## Ba6SSe5 (C2/m, No. 12), P(Se) (site 2 of 3), 1 out of 15
r2SCAN meta-GGA results
unit cell dimension a: 8.062 Å
length of lattice vector b: 14.05 Å
c-axis length: 8.117 Å
average nearest-neighbor distance at the 6-coordinate dopant site: 3.318 Å
volume change per atom: -0.018 %

## FrZnBi (P-6m2), (11-20) surface, 9.4 Å film
HSE06 hybrid DFT results
remark: doubtful: it includes the strain energy of another functional's geometry
surface energy per unit area: 0.22 J m⁻²

## A15 V3Pt (Pm-3n)
DFT-LDA results
density of states within about 0.4 eV of the Fermi energy: 1.274 states/eV per atom

## InAu2La3Mg3 (P-62m, No. 189), (10-10)-oriented surface, t_film = 13.1 Å
r2SCAN meta-GGA results
surface energy per unit area: 1.03 J m⁻²

## Pt2BaP3 (P21/c, No. 14), Co(Pt) (site 1 of 3), 1 out of 8
r2SCAN meta-GGA results
unit cell dimension a: 8.272 Å
length of lattice vector b: 5.768 Å
c-axis length: 11.77 Å
average nearest-neighbor distance at the 4-coordinate dopant site: 2.224 Å
volume change per atom: -0.910 %

## Nb3B2 (P4/mbm, No. 127), Zn(Nb) (12-fold site), 1 out of 18
r2SCAN meta-GGA results
substitutional energy: 1.03 eV

## GaMnGe (P4/nmm, No. 129), Sn(Ge), 1 out of 8
HSE06 hybrid DFT results
density of states within about 0.4 eV of the Fermi energy: 0.272 states/eV per atom
spin polarization near EF: -3.05 %
total spin magnetic moment of the cell: 30.2 μB
maximum local spin moment: 4.035 μB

## HfMoAs (P31m), Ge substituting for As (9-fold site), 1 in 9
DFT (PBEsol) results
substitutional energy: 0.58 eV